First-principles data

* Sr2TiPt7P3 in I-4m2: DFT-r2SCAN net spin moment 0.0 Bohr magnetons per atom
* B2GaO6Sc in R-3, rhombohedral: DFT-HSE06 net spin moment 0.0 Bohr magnetons per atom
* Ga3LaRh in Cmcm, orthorhombic: DFT-r2SCAN cell volume per atom 19 Å³/atom
* HfTeSe4 in P2/m: HSE06+D3 calculated band-gap energy 1.0 eV
* Al3Fe8 in R-3m, rhombohedral, (11-20)-oriented surface: DFT-r2SCAN WF 4.7 eV
* O3SnTl2 in Pnma, orthorhombic: DFT-r2SCAN net spin moment 0.0 Bohr magnetons per atom
* AgIn2Na3 in Fd-3m, cubic: DFT-r2SCAN net spin moment 0.0 Bohr magnetons per atom
* GeMg7S24Zn16 in Pm, monoclinic, no spin: r2SCANh cell volume per atom 21 Å³/atom
* Ca3Ni4Sn4 in I-43m, cubic: DFT-r2SCAN calculated band-gap energy 0.0 eV
* Ba2Cu2S3 in C2/m, monoclinic: DFT-HSE06 cell volume per atom 26 Å³/atom
* TiW3 in Fm-3m, compare: mixture: DFT-PBEsol V_0 (PBEsol) 15.51 Å³/atom, PBEsol formation enthalpy ΔH_f at 0 K -0.071 eV atom⁻¹
* AgIn5Te8 in P-42m, tetragonal: r2SCAN+rVV10 net spin moment 0.0 Bohr magnetons per atom
* O48Si16SnW7 in C2, monoclinic: r2SCAN+U (remark: the magnetic order is undecided) net spin moment 0.2 Bohr magnetons per atom
* Co2GaSn in Fm-3m, cubic, (110)-oriented surface: DFT-r2SCAN WF 4.5 eV
* Hf2O in P-31m, trigonal, (11-22)-oriented surface: r2SCAN+rVV10 surface energy γ 2.3 J m⁻²
* AlB4Cr2V in Pmmm, orthorhombic, no spin: DFT-r2SCAN D_calc 5.37 g/cm3, energy of cohesion 5.55 eV atom⁻¹, DOS at the Fermi level 0.371 per eV per atom
* Gd3In in Pm-3m, cubic: DFT-r2SCAN cell volume per atom 29 Å³/atom
* In3NO3 in R-3m, rhombohedral: DFT-HSE06 cell volume per atom 14 Å³/atom
* Ba2N8Si5 in Pmn21, orthorhombic: a search for surface states (r2SCAN) calculated intrusion of empty surface bands into the bulk gap 0.55 eV, calculated extension of filled surface states into the gap from the valence band edge 0.17 eV, calculated total extent of surface states into the band gap 0.72 eV
* As2CuSb in I-42d, tetragonal: HSE06+D3 calculated E_g^dir 0.06 eV, D_calc 6.02 g/cm3, energy relative to competing phases 145 meV atom⁻¹
* S2TeY2 in Immm, orthorhombic: DD-r2SCANH with spin-orbit coupling DD-r2SCANH minimum direct gap minus fundamental gap 0.33 eV
* AsSe3Y4 in I4/mmm, tetragonal: DFT-r2SCAN cell volume per atom 24 Å³/atom
* LiO4SiY in P21/c, monoclinic: r2SCAN+U, at the ground state's structure estimated depth of the Ce³⁺ 5d level below the conduction band edge 0.66 eV
* Hg2NTi4 in Fd-3m, cubic: r2SCAN+rVV10 (remark: the magnetic order is undecided) net spin moment 0.0 Bohr magnetons per atom